compound, symmetry, case, functional, result
cassiterite (tin(IV) oxide), -, "aluminum-zinc pair (Al_Sn–Zn_Sn), charge state -2, total spin 1/2, point group approx. Cs", r2SCAN on HSE06 geometries, sum of Al atomic spin populations -0.01 electrons; sum of O atomic spin populations 1.02 electrons; sum of Sn atomic spin populations -0.01 electrons; sum of Zn atomic spin populations 0.00 electrons
cubic Y2O3, Ia-3, "Al on Y's site next to Hf on Y's site, charge 0, spin 1/2, on the Y site with 6 O at a mean 2.28 Å and the Y site with 6 O at a mean 2.28 Å, about C1 symmetry", HSE06 hybrid DFT, sum of Al atomic spin populations 0.00 electrons; sum of Hf atomic spin populations 0.00 electrons; sum of O atomic spin populations 0.38 electrons; sum of Y atomic spin populations 0.62 electrons
alpha-Al2O3, R-3c, "Cl on O's site next to Zr on Al's site, charge +1, spin 1/2, about C1 symmetry", r2SCAN on HSE06 geometries, sum of Al atomic spin populations 0.04 electrons; sum of Cl atomic spin populations 0.05 electrons; sum of O atomic spin populations 0.23 electrons; sum of Zr atomic spin populations 0.67 electrons
2H-aluminium nitride, -, "zirconium-vacancy pair (Zr_Al–V_Al), spin-1/2 center with charge -1 and roughly C1 symmetry", HSE06 hybrid DFT, sum of Al atomic spin populations 0.01 electrons; sum of N atomic spin populations 0.99 electrons; sum of Zr atomic spin populations 0.00 electrons